Simulation summary

According to SevenNet-l3i5 (machine-learned potential), WRh4 [#87] has a bulk modulus of 272 GPa.
At the PET-OMat-S (machine-learned potential) level, GaPdMn2N [#123] (remark: not the ground state) shows a bulk modulus of 87 GPa.
According to GGA-PBEsol, Nb2Co5NiAl4 [#139] has a bulk modulus of 202 GPa.
At the r²SCAN level, NaAg3HfS4 [P-43m] shows a bulk modulus of 35 GPa.